Simulation summary

With BEEF-vdW on rev-vdW-DF2 geometries, we obtain for an ordered monolayer of the carboxylic acid C13H26O2 (R-COOH → RCOO* + ½ H2, R = dodecyl) on pristine (111) facet of Cu (surface density 5.21 molecules per nm², 2 in each cell) (remark: not checked against measurements) an energy change per molecule on reaction of the gas with the uncoated surface (negative if energy is released) of -1.10 eV and a substrate work function before coating of 4.99 eV.